Calculated properties

| compound | case | functional | remark | result |
|---|---|---|---|---|
| an O vacancy with added F near the interface of amorphous Al2O3 on β-Ga2O3(-201) | 1.1 Å into the β-Ga2O3 from interface 1 | HISS | one site in one model; not checked against measurements | E_bind of F (isolated-atom reference, positive = stable against loss of the atom), same charge +1 with and without the atom 6.40 eV; binding energy (positive if bound) relative to a free F atom (Fermi level at the VBM of β-Ga2O3) 2.86 eV; binding energy (positive if bound) relative to a free F atom (Fermi level at mid-gap of β-Ga2O3) 5.54 eV; binding energy (positive if bound) relative to a free F atom (Fermi level at the CBM of β-Ga2O3) 3.75 eV |
| amorphous InGaZnO4 of low density (5.53 g/cm³) | O atom (bonded to 2 In and 2 Zn; 2.71 Å from the defect) at an O vacancy holding one H (charge +1; as H on metal; the missing O was bonded to 3 In and 1 Zn; nearest metals In at 1.8 Å, In at 2.5 Å, In at 2.8 Å, In at 2.9 Å and Zn at 3.0 Å) | r²SCAN | such values missed their lab check; a learned potential made the glass | ¹⁷O quadrupole coupling C_Q (eQV_zz/h) -1.43 MHz; EFG asymmetry parameter η 0.65 |
| gaseous Ga(allyl)2⁺ | singlet, cation of: bis(allyl)gallium | ωB97X-D3(BJ) | - | Hirshfeld charge on Ga 0.64 e; Hirshfeld charge on each allyl ligand 0.18 e |
| a-Al2O3 with an OH site density of 7.2 sites/nm² | reaction Mo(cht)(CO)3 → Mo(cht)(CO)2* + CO (Mo(cht)(CO)3 = tricarbonyl(cycloheptatriene)molybdenum) at a full inhibitor layer of ethanol (bound by EtOH + OH* → C2H5O* + H2O; 5.4 per nm²), less one molecule per cell,, surface cell area 1.11 nm², p = 10 Pa | transition-state theory on ωB97M-V//r²SCAN+rVV10 | not checked against measurements; from a constrained structure, not a true saddle; one patch of a glass that a learned potential made; the slab has a lower form; with estimated vibrations | log k (base 10, k in s⁻¹) for the surface reaction from the adsorbed state at 250 °C -16.0 |
| a-InGaZnO (In:Ga:Zn = 1:1:2) | O atom (neighbours Ga at 1.91 Å (which has 5 O), Zn at 2.08 Å (4 O), Zn at 2.09 Å (4 O), In at 2.21 Å (6 O); 2.25 Å from the defect) at an O vacancy (charge +2; the missing O was bonded to 1 In, 1 Ga and 2 Zn; nearest metals Zn at 1.7 Å, In at 2.3 Å, Ga at 2.5 Å, Zn at 3.1 Å and Zn at 3.3 Å), 1 eV broadening applied, energy calibrant: measured ZnO peak | r²SCAN with a full core hole | not checked against measurements; a learned potential made the glass; includes a lasting rearrangement of the glass | σ_peak (O K-edge absorption, 1st of 3 peaks) 0.98 Mb; peak absorption cross section at the oxygen K edge (2nd peak out of 3) 1.19 Mb; absolute height of the 3rd of 3 oxygen K-edge absorption peaks 0.38 Mb |
| monoclinic P21/c HfO2 co-doped with Lu (6.25%) and Nb (6.25%) on the cation sublattice | fully relaxed Hf28Lu2Nb2O64 supercell, one special quasi-random structure | HSE | not checked against measurements | theoretical energy band gap (counting any defect levels) 4.62 eV |
| a-InGaZnO (In:Ga:Zn = 4:1:1) | O atom (bonded to 3 In; 2.81 Å from the defect) at interstitial H (charge +1; as a hydroxyl; nearest metals In at 2.6 Å, Zn at 2.6 Å, In at 2.7 Å, In at 2.8 Å and Ga at 3.2 Å) | r²SCAN | not checked against measurements; a learned potential made the glass; without the cell's charged background, about 0.2 eV higher per unit of positive charge; with the core hole its sign may differ | O 1s XPS binding energy shift (initial-state approximation) referenced to the mean of all O sites in the defect-free film -0.37 eV; O 1s binding energy shift without final-state effects, relative to the same atom in the absence of the defect 0.00 eV |
| a-InGaZnO (In:Ga:Zn = 3:1:1) | Zn atom (neighbours O at 1.93, 1.94, 1.99 and 2.06 Å; nearest metal In at 2.96 Å; 2.71 Å from the defect) at interstitial H (charge +1; as a hydroxyl; nearest metals Ga at 2.4 Å, Zn at 2.7 Å, Zn at 2.8 Å, Zn at 2.9 Å and Ga at 3.0 Å) | HSE06 on r²SCAN geometries | such values missed their lab check; a learned potential made the glass | ⁶⁷Zn quadrupole coupling C_Q (eQV_zz/h) -17.1 MHz; EFG asymmetry parameter η 0.66 |